Simulation summary

PBEsol predicts that MgCoGa (I4mm) has a bulk modulus of 89 GPa.
PBEsol gives Ta$_{4}$Nb$_{3}$ (#139) a bulk modulus of 197 GPa.
PET-OMAD-S (machine-learned potential) predicts that Cu$_{2}$AlGaSe$_{2}$Te$_{2}$ (#5) has a bulk modulus of 60 GPa.
PBEsol gives SrGeS$_{2}$ (#166) a bulk modulus of 61 GPa.
PBEsol gives RbKLi2Se2 (P4mm) a bulk modulus of 25 GPa.
PET-OMAD-S (machine-learned potential) gives La$_{2}$Pd$_{2}$SiAs (#187) a bulk modulus of 92 GPa.
PET-OMAD-S (machine-learned potential) gives ordered Ta$_{0.5}$Nb$_{0.5}$N (#189) a bulk modulus of 308 GPa.
PBEsol gives ordered In$_{0.25}$Al$_{0.75}$P (#139) a bulk modulus of 101 GPa.
PBEsol gives ScCuPtSn (#216) a bulk modulus of 139 GPa.
HSE06 predicts that LaIn$_{2}$Al (#123) has a bulk modulus of 58 GPa.
PBEsol gives Zr$_{2}$Ti$_{2}$AsSb (#107) a bulk modulus of 136 GPa.
PBEsol gives Zr$_{4}$PtCu (#97) a bulk modulus of 136 GPa.
PBEsol predicts that CaLa$_{2}$Cd$_{3}$ (#123) has a bulk modulus of 43 GPa.
HSE06 gives LaHfPt$_{2}$Ge$_{2}$ (#164) a bulk modulus of 130 GPa.
PBEsol predicts that AlGa3SiO8 (Cm) has a bulk modulus of 177 GPa.
MACE-MPA-0 (machine-learned potential) gives Bi$_{12}$SnO$_{20}$ (#197) a bulk modulus of 44 GPa.